GGA-PBEsol gives monoclinic Pb5 S3 Se3 Sn1 in No. 8 a median of the optical transition energies of 2.177 eV.
r²SCAN predicts that zincblende BP has a median of the optical transition energies of 6.417 eV.